Calculated properties

At the HSE12 level, V6WSn [Pm-3] shows a mean atomic volume of 14.2 Å^3/atom.
According to rVV10, tetragonal ordered Si0.75Ge0.25S2 [#121] has a compression modulus of 36 GPa.
According to HSE06 hybrid DFT, tetragonal BCo2GeY [#107] has an electronic DOS in a window of about ±0.2 eV centered on the Fermi energy of 0.324 states/eV per atom.
At the r2SCAN meta-GGA level, trigonal CsF6SnTl [#149] shows a formation energy from the elements of -2.70 eV per atom.